First-principles data

Task: estimate the PBE+D3(BJ) result for Sc2SbAsSe4Te2 (space group Pm, No. 6).
Answer: hole eff. mass (directional harmonic avg.) 0.191 m_e and formation energy referenced to the R3m phases of ScSbSe2Te and ScAsSe2Te 1.325 meV per atom

Q: What does r2SCAN+D3(BJ) give for a 2D form of PtSnZr2S8 (space group C2/m, No. 12) (1-layer slab) (remark: doubtful)?
A: The hole eff. mass (directional harmonic avg.) is 0.420 m_e.

Task: estimate the PBEsol result for Zn4MgO5 (space group Imm2, No. 44) (remark: doubtful).
Answer: hole eff. mass (directional harmonic avg.) 0.581 m_e

Task: estimate the revPBE+D3(BJ) result for Ga3InAl2P6 (space group Cm, No. 8) (remark: doubtful: the cell isn't fully relaxed).
Answer: hole eff. mass (directional harmonic avg.) 0.279 m_e and formation energy referenced to the Cm phases of InGaP2 and AlGaP2 4.512 meV per atom

Q: What does PBE+D3(BJ) give for a 2D form of BiSbSTe2 (space group R3m, No. 160) (1-layer slab)?
A: The hole eff. mass (directional harmonic avg.) is 0.516 m_e.

Q: What does r2SCAN+rVV10 give for Sn2TlCs3Cl12 (space group P-4m2, No. 115) (remark: doubtful)?
A: The hole eff. mass (directional harmonic avg.) is 1.668 m_e.

Task: estimate the PBEsol result for Al4AsP3 (space group P-43m).
Answer: hole eff. mass (directional harmonic avg.) 0.312 m_e, Hill-averaged shear modulus GH 44.12 GPa, E_Hill 112.5 GPa, maximum phonon frequency at Γ (simulation cell) 423.1 1/cm, formation energy referenced to the F-43m phases of AlAs and AlP 4.955 meV per atom and ν (Hill average) 0.275

Q: What does PBEsol give for scandium orthoaluminate (space group Cm, No. 8) (remark: doubtful)?
A: The hole eff. mass (directional harmonic avg.) is 2.546 m_e.